reaction ZrCpCl2* → ZrCpCl* + Cl* on Al-terminated D023-ZrAl3(110) by rev-vdW-DF2 (remark: this method puts whole depositions too far uphill) => reaction energy E_rxn, non-interacting separate adsorbates -0.20 eV
hydroxylated α-Al2O3(0001), with 15.3 bridging OH per nm², reaction O-SiH3* + H2O → O-SiH2(OH)* + H2 (co-reactant's ligand exchange; following O-H* + SiH3(NiPr2) → O-SiH3* + HNiPr2; the grafted Si is bonded to one O of the surface), 1.37 nm² cell by HSE06-D3(BJ)//r2SCAN+rVV10 (remark: r2SCAN+rVV10 missed its lab check on barriers) => energy barrier relative to the adsorbed reactants 1.70 eV, transition state energy ETS referenced to the non-interacting reactants 1.06 eV, back-reaction barrier from the surface-bound products 2.24 eV
Si(100)-(2×1), with one Br on each dimer atom, etch step (*Si)SiBr3 + Cl2(g) → *SiCl + SiBr3Cl(g) (Cl2 breaking the last Si-Si back bond; once the site has reacted with 2 Br2), 1.18 nm² cell by HSE06-D3(BJ)//r2SCAN+rVV10 (remark: includes the strain of a crowded layer; its k-points omit Γ, so the gap may be too wide) => calculated gap between the highest occupied and lowest unoccupied levels of the thin slab before reaction, including surface states 2.04 eV, slab valence band maximum (VBM) including surface states, relative to vacuum, before reaction -6.44 eV, lowest unoccupied level of the slab relative to the vacuum level before reaction -4.39 eV
O interstitial near the a-Al2O3/β-Ga2O3(-201) interface, 3.1 Å into the amorphous Al2O3 from interface 1, bonded to 2 Al + 1 O at charge +2, bonded to 3 Al at charge -2, Fermi level at the VBM of β-Ga2O3, against O2 molecules by DFT (r2SCAN) (remark: one site in one model; its depth differs with its charge; not checked against measurements) => defect formation energy in charge state +2 -0.17 eV, defect formation energy in charge state +1 -0.02 eV, defect formation energy in charge state -1 3.48 eV
MoCl5 adsorbed on bare TiN(111), ending in Ti, coverage 1.08 per nm², intact by r2SCAN+rVV10 (remark: may include a change of the slab's magnetic state; the slab's magnetism is unchecked; the slab's magnetism is probably much exaggerated; at best metastable, as a reacted form is lower in r2SCAN+rVV10) => net Bader charge of the adsorbate -3.05 e, adsorption-induced work function change 0.73 eV, adsorbate magnetic moment, Hirshfeld spin analysis, magnitude 0.36 Bohr magnetons
2×2-reconstructed InN(0001) with N adatoms and H termination outside the reaction site, reaction C2H5* + H* → C2H6(g) (recombinative desorption) at an adatom and the nearest rest atom (N-C2H5 and In-H), cell cross-section 1.30 nm² parallel to the surface by r2SCAN+rVV10 (remark: not checked against measurements; a structure isn't fully relaxed) => overall reaction energy, products separated 1.80 eV, energy of desorption of the gaseous product 0.38 eV
one CH4 molecule on free-standing graphene with a six-atom hole (one ring) by RPBE-D3(0) on r2SCAN+rVV10 geometries (remark: r2SCAN+rVV10 missed its lab check on the few such cases measured; one such state, which may not be the lowest) => E(dissociated, chemisorbed) − E(free gas + sheet) -8.47 eV
bare CoSi2(111), ending in a Si-Co-Si trilayer, C atom (in CH3; bonded to 3 H, and to Si of the surface) of reacted AlMeCl2 (split into AlCl2 (on Co) and CH3 (on Si)), coverage 0.91 per nm² by r2SCAN on r2SCAN+rVV10 geometries (remark: other products may be lower) => ground-state QTAIM charge of C -0.78 e, Bader atomic charge q(C) in the core-hole final state, hole charge counted -1.38 e, extra electrons in the adsorbate's Bader volumes with the core hole relative to the ground state (overestimate of charge transfer) 0.45
a-Si3N4 with F and NH after structural rearrangement, one impact of a neutral 25 eV He atom, normal incidence at 0 K, aimed 0.1 Å off the highest Si, the path missing an F 0.6 Å above the top by 0.69 Å and an Si 0.8 Å below the top by 0.10 Å, z measured downward from the host's highest atom, negative above it by r2SCAN molecular dynamics (remark: one trajectory, not a mean; a learned potential made the glass) => depth of the impinging particle after 0.4 fs of simulation time -3.37 Å, depth of the impinging particle after 2.2 fs of simulation time -2.72 Å, depth of the impinging particle after 4.1 fs of simulation time -2.07 Å, depth of the impinging particle after 6.1 fs of simulation time -1.43 Å, depth of the impinging particle after 7.1 fs of simulation time -1.19 Å, depth of the impinging particle after 8.7 fs of simulation time -0.91 Å
amorphous In-Ga oxide (In:Ga = 3:1), O atom (bonded to 3 In; 3.54 Å from the defect) at an O vacancy holding one H (charge +1; as H on metal; the missing O was bonded to 3 In and 1 Ga; nearest metals In at 2.1 Å, Ga at 2.2 Å, In at 2.2 Å, In at 2.5 Å and In at 3.4 Å) by LAK on r2SCAN geometries (remark: such values missed their lab check; a learned potential made the glass) => ¹⁷O C_Q 3.84 MHz
Si–O bond cleavage by aqueous HF2⁻ in the low-k organosilicate cluster model Si(CH3)(OH)2-OSiH3, no additional explicit H2O molecules, 1 mol/L etchant, associative route by ωB97M-V/C-PCM//B3LYP-D4 (remark: this method missed its lab check; the change with temperature is unreliable; with so few waters the barrier may be far off) => base-10 logarithm of the per-bond Eyring rate in s⁻¹ at 80 °C and an etchant concentration of 1 mol L⁻¹ 5.7
ScAl7N8 (Cm), Au on Al's site, an ordered alloy, on the 2a site with 4 N neighbours at a mean 1.91 Å by hybrid DFT (HSE06) => zero-phonon line energy E_ZPL for capture of an electron by the defect with charge -1 2.87 eV, relaxation energy E_rel (electron capture, initial charge -1) 0.58 eV, avg. phonon energy (e⁻ capture at q = -1) 78 meV, Huang–Rhys factor S (lower bound, electron capture, q = -1) 7.4, classical activation energy for non-radiative electron capture by a centre of charge -1 2.25 eV, luminescence peak if a centre of charge -1 captures an electron radiatively 2.29 eV